Computed values

Crystal & Symmetry & Case & Functional & Remark & Result \\
\hline
ordered NiP$_{0.5}$As$_{0.5}$ & P$\bar{6}$m2, #187 & - & PET-OMat-S (machine-learned potential) & - & Voigt–Reuss–Hill shear modulus 48.26 GPa; Young's modulus (Voigt–Reuss–Hill average) 130.8 GPa; elastic stiffness c11 208.8 GPa; elastic stiffness c12 134.2 GPa; elastic stiffness c13 107.8 GPa; elastic stiffness c33 231.5 GPa \\
shandite Rh$_{3}$Sn$_{2}$S$_{2}$ & - & bismuth-on-sulfur substitution, substitution level 1/8 & SCAN & doubtful: it includes the strain energy of another functional's geometry & energy of substitution 2.01 eV \\